Relaxed structures from a DFT study of HfCp(NMe2)3 adsorbed on fluorinated anatase TiO2(101), with 5.2 terminal F and 5.2 bridging F per nm²

They can include metastable forms and reference structures, such as a clean host or a free molecule. Learned potentials proposed many of the starting structures, and made any amorphous part.

A slab (C11F24H23HfN3O84Ti48), relaxed in r2SCAN+rVV10 with the first 42 atoms held:
194
Lattice="11.3252 0 0 0 10.2475 0 0 0 39" pbc="T T F"
F 3.767 3.546 5.002
F 7.538 3.544 5.002
F 11.314 3.545 5
F 1.879 8.669 5.002
F 5.65 8.667 5.001
F 9.429 8.669 5.001
F 3.764 1.224 6.089
F 7.542 1.224 6.09
F 11.317 1.224 6.089
F 1.877 6.347 6.089
F 5.652 6.347 6.089
F 9.429 6.348 6.089
Ti 3.766 3.128 6.697
Ti 7.542 3.128 6.697
Ti 11.317 3.127 6.695
Ti 1.878 8.25 6.697
Ti 5.652 8.25 6.696
Ti 9.428 8.251 6.696
O 1.878 3.411 6.979
O 5.653 3.412 6.982
O 9.428 3.411 6.98
O 3.765 8.535 6.982
O 7.541 8.535 6.98
O 11.316 8.536 6.98
O 3.765 4.921 7.495
O 7.541 4.921 7.494
O 11.316 4.92 7.494
O 1.878 10.044 7.495
O 5.653 10.044 7.493
O 9.428 10.045 7.494
Ti 3.766 0.142 7.724
Ti 7.541 0.141 7.724
Ti 11.317 0.142 7.724
Ti 1.879 5.265 7.725
Ti 5.654 5.265 7.725
Ti 9.43 5.266 7.725
O 3.767 1.957 8.402
O 7.542 1.957 8.403
O 11.316 1.958 8.403
O 1.879 7.081 8.402
O 5.655 7.081 8.403
O 9.43 7.081 8.403
O 1.878 4.923 9.572
O 5.652 4.923 9.574
O 9.428 4.923 9.571
O 3.768 10.046 9.573
O 7.54 10.045 9.572
O 11.317 10.047 9.57
Ti 3.765 1.675 10.266
Ti 7.54 1.677 10.266
Ti 11.316 1.677 10.265
Ti 1.88 6.801 10.266
Ti 5.654 6.8 10.267
Ti 9.43 6.801 10.266
O 1.879 2.023 10.462
O 5.652 2.023 10.464
O 9.428 2.022 10.463
O 3.768 7.147 10.463
O 7.541 7.147 10.464
O 11.317 7.146 10.463
O 3.766 3.503 11.044
O 7.539 3.504 11.042
O 11.316 3.505 11.043
O 1.881 8.628 11.041
O 5.654 8.627 11.046
O 9.428 8.629 11.041
Ti 1.878 3.858 11.209
Ti 5.652 3.857 11.208
Ti 9.428 3.856 11.208
Ti 3.767 8.981 11.214
Ti 7.542 8.982 11.21
Ti 11.318 8.98 11.21
O 3.764 0.587 11.914
O 7.537 0.588 11.912
O 11.316 0.589 11.909
O 1.887 5.713 11.911
O 5.656 5.709 11.918
O 9.426 5.713 11.91
O 5.651 3.546 13.114
O 1.879 3.552 13.107
O 9.423 3.551 13.103
O 3.768 8.674 13.114
O 7.543 8.675 13.111
O 11.32 8.673 13.101
Ti 3.762 0.282 13.776
Ti 7.538 0.286 13.774
Ti 11.314 0.284 13.771
Ti 1.884 5.412 13.774
Ti 5.656 5.408 13.778
Ti 9.433 5.41 13.771
O 1.877 0.64 13.974
O 5.65 0.64 13.972
O 9.425 0.64 13.966
O 3.772 5.763 13.981
O 7.542 5.762 13.98
O 11.32 5.765 13.962
O 3.766 2.114 14.57
O 7.534 2.115 14.566
O 11.314 2.113 14.571
O 1.886 7.24 14.566
O 5.656 7.237 14.571
O 9.43 7.238 14.566
Ti 1.875 2.468 14.722
Ti 5.649 2.462 14.718
Ti 9.425 2.463 14.719
Ti 3.771 7.589 14.738
Ti 7.544 7.59 14.726
Ti 11.321 7.584 14.727
O 9.445 4.346 15.432
O 1.883 4.353 15.44
O 7.529 9.477 15.448
O 11.305 9.463 15.427
O 5.656 4.332 15.452
O 3.769 9.474 15.451
O 1.894 2.199 16.626
O 9.396 2.19 16.62
O 0.007 7.309 16.621
O 7.538 7.319 16.633
O 5.646 2.165 16.66
O 3.776 7.318 16.651
Ti 9.448 4.029 17.248
Ti 11.309 9.146 17.245
Ti 1.887 4.032 17.259
Ti 5.655 4.037 17.271
Ti 3.755 9.146 17.268
Ti 7.534 9.151 17.263
O 0.006 4.367 17.516
O 3.773 4.383 17.519
O 7.548 4.357 17.515
O 1.876 9.49 17.501
O 5.646 9.519 17.526
O 9.414 9.486 17.508
O 11.304 0.766 17.938
O 9.441 5.883 17.999
O 3.754 0.74 18.123
O 7.531 0.746 18.116
O 1.888 5.881 18.07
O 5.667 5.864 18.069
Ti 9.44 1.047 18.265
Ti 1.855 1.051 18.266
Ti 5.644 1.067 18.265
Ti 0 6.171 18.304
Ti 3.769 6.169 18.319
Ti 7.564 6.156 18.27
F 1.912 2.945 18.926
F 5.629 2.95 18.95
F 9.463 2.948 18.913
F 7.513 8.056 18.933
F 11.304 8.075 18.92
F 3.774 8.078 18.955
F 1.668 0.64 19.975
F 9.548 0.643 19.993
F 7.646 5.73 19.999
F 3.796 5.775 20.048
F 11.278 5.768 20.021
F 5.629 0.667 20.115
H 7.563 2.856 20.405
H 8.61 8.409 21.047
H 5.839 4.45 21.13
H 6.598 7.216 21.139
H 3.23 9.687 21.199
H 7.882 1.42 21.369
H 3.132 2.114 21.382
C 7.601 2.489 21.435
H 5.086 8.05 21.545
C 6.123 7.903 21.843
H 8.44 2.984 21.943
N 6.85 9.152 21.899
C 8.271 8.919 21.956
C 3.446 0.021 22.081
N 6.334 2.662 22.117
C 5.902 4.037 22.143
H 8.831 9.845 22.059
C 3.386 1.432 22.18
Hf 5.773 0.765 22.403
H 4.92 4.124 22.604
H 6.61 4.664 22.704
H 6.142 7.398 22.824
H 8.52 8.255 22.8
C 3.838 9.759 23.343
C 3.745 1.789 23.5
H 3.959 8.715 23.59
H 8.208 2.064 23.911
H 3.817 2.791 23.893
N 6.961 0.391 24.133
C 4.021 0.606 24.218
H 9.069 0.547 24.261
C 8.157 1.13 24.465
H 5.953 8.901 24.754
H 7.717 8.813 24.87
C 6.846 9.479 24.982
H 4.34 0.553 25.246
H 8.173 1.366 25.539
H 6.81 9.771 26.042

A slab (C11F24H23HfN3O84Ti48), relaxed in r2SCAN+rVV10 with the first 42 atoms held:
194
Lattice="11.3252 0 0 0 10.2475 0 0 0 39" pbc="T T F"
F 3.767 3.546 5.002
F 7.538 3.544 5.002
F 11.314 3.545 5
F 1.879 8.669 5.002
F 5.65 8.667 5.001
F 9.429 8.669 5.001
F 3.764 1.224 6.089
F 7.542 1.224 6.09
F 11.317 1.224 6.089
F 1.877 6.347 6.089
F 5.652 6.347 6.089
F 9.429 6.348 6.089
Ti 3.766 3.128 6.697
Ti 7.542 3.128 6.697
Ti 11.317 3.127 6.695
Ti 1.878 8.25 6.697
Ti 5.652 8.25 6.696
Ti 9.428 8.251 6.696
O 1.878 3.411 6.979
O 5.653 3.412 6.982
O 9.428 3.411 6.98
O 3.765 8.535 6.982
O 7.541 8.535 6.98
O 11.316 8.536 6.98
O 3.765 4.921 7.495
O 7.541 4.921 7.494
O 11.316 4.92 7.494
O 1.878 10.044 7.495
O 5.653 10.044 7.493
O 9.428 10.045 7.494
Ti 3.766 0.142 7.724
Ti 7.541 0.141 7.724
Ti 11.317 0.142 7.724
Ti 1.879 5.265 7.725
Ti 5.654 5.265 7.725
Ti 9.43 5.266 7.725
O 3.767 1.957 8.402
O 7.542 1.957 8.403
O 11.316 1.958 8.403
O 1.879 7.081 8.402
O 5.655 7.081 8.403
O 9.43 7.081 8.403
O 1.877 4.922 9.574
O 5.652 4.923 9.572
O 9.43 4.922 9.572
O 3.766 10.047 9.572
O 7.541 10.047 9.571
O 11.317 10.048 9.573
Ti 3.765 1.678 10.266
Ti 7.54 1.679 10.265
Ti 11.316 1.679 10.266
Ti 1.88 6.799 10.266
Ti 5.654 6.8 10.266
Ti 9.43 6.801 10.267
O 1.877 2.025 10.463
O 5.652 2.024 10.463
O 9.429 2.025 10.464
O 3.766 7.147 10.462
O 7.542 7.147 10.463
O 11.318 7.147 10.463
O 3.764 3.505 11.044
O 7.541 3.506 11.043
O 11.316 3.505 11.047
O 1.879 8.628 11.043
O 5.654 8.629 11.043
O 9.431 8.628 11.041
Ti 1.878 3.859 11.215
Ti 5.652 3.857 11.213
Ti 9.428 3.858 11.212
Ti 3.767 8.982 11.209
Ti 7.542 8.981 11.207
Ti 11.318 8.981 11.206
O 3.759 0.59 11.911
O 7.542 0.591 11.909
O 11.316 0.588 11.915
O 1.882 5.712 11.914
O 5.654 5.714 11.911
O 9.432 5.713 11.912
O 1.877 3.553 13.117
O 5.65 3.552 13.105
O 9.427 3.554 13.111
O 3.766 8.677 13.107
O 7.546 8.677 13.103
O 11.319 8.672 13.11
Ti 3.762 0.29 13.774
Ti 7.537 0.291 13.769
Ti 11.315 0.289 13.774
Ti 1.884 5.409 13.777
Ti 5.656 5.409 13.773
Ti 9.431 5.411 13.774
O 1.874 0.644 13.981
O 5.65 0.645 13.964
O 9.428 0.644 13.976
O 3.768 5.766 13.976
O 7.544 5.766 13.969
O 11.32 5.766 13.97
O 3.76 2.118 14.569
O 7.54 2.117 14.569
O 11.315 2.115 14.573
O 1.88 7.24 14.569
O 5.655 7.24 14.571
O 9.435 7.24 14.566
Ti 1.875 2.468 14.74
Ti 5.649 2.464 14.733
Ti 9.426 2.467 14.729
Ti 3.77 7.594 14.723
Ti 7.545 7.59 14.719
Ti 11.321 7.588 14.713
O 5.661 4.345 15.434
O 9.441 4.356 15.447
O 3.764 9.477 15.439
O 7.529 9.475 15.43
O 11.311 9.459 15.443
O 1.874 4.355 15.456
O 5.636 2.191 16.628
O 9.431 2.2 16.632
O 3.754 7.323 16.632
O 7.565 7.319 16.621
O 1.874 2.199 16.651
O 0.004 7.293 16.652
Ti 7.523 9.16 17.246
Ti 1.89 4.024 17.271
Ti 5.658 4.027 17.252
Ti 9.434 4.033 17.262
Ti 3.76 9.162 17.258
Ti 11.314 9.17 17.261
O 0 4.394 17.536
O 3.767 4.377 17.512
O 7.552 4.367 17.513
O 1.873 9.511 17.509
O 5.64 9.503 17.511
O 9.421 9.484 17.514
O 11.305 0.75 18.047
O 7.531 0.763 18.011
O 5.667 5.888 17.975
O 3.756 0.759 18.08
O 1.886 5.866 18.139
O 9.437 5.883 18.078
Ti 1.876 1.043 18.32
Ti 9.41 1.036 18.277
Ti 5.647 1.05 18.311
Ti 3.783 6.186 18.277
Ti 7.532 6.175 18.267
Ti 11.323 6.197 18.257
F 9.441 2.938 18.933
F 5.665 2.954 18.929
F 0.024 8.085 18.932
F 3.739 8.084 18.926
F 7.494 8.081 18.91
F 1.875 2.947 18.958
F 1.814 0.625 20.044
F 5.688 0.645 20.027
F 9.364 0.605 19.999
F 3.962 5.8 20
F 7.51 5.796 20.007
F 11.259 5.828 20.11
H 9.25 7.886 20.298
H 0.289 3.134 20.927
H 8.249 3.307 21.075
H 2.481 4.992 21.246
H 10.219 2.099 21.282
C 9.524 7.95 21.336
H 0.143 9.023 21.263
H 2.997 7.523 21.491
C 10.815 2.935 21.645
N 10.001 4.116 21.859
C 10.686 8.566 21.85
C 8.607 3.773 22.001
H 7.993 4.649 22.193
C 2.054 5.11 22.243
H 7.808 6.958 22.339
H 1.293 4.328 22.371
Hf 10.838 6.099 22.359
C 8.762 7.458 22.423
N 1.479 6.429 22.463
C 2.473 7.477 22.452
H 11.283 2.615 22.588
H 2.011 8.445 22.635
H 8.459 3.036 22.805
H 2.831 4.879 22.984
H 3.231 7.304 23.229
C 10.648 8.452 23.259
C 9.458 7.775 23.613
H 0.08 8.791 23.948
N 10.652 5.142 24.259
H 8.551 5.22 24.346
H 9.15 7.532 24.617
H 1.371 5.016 24.701
H 0.502 3.47 24.827
H 9.253 3.705 24.928
C 9.399 4.796 24.882
C 0.428 4.559 24.989
H 9.367 5.163 25.919
H 0.29 4.704 26.07
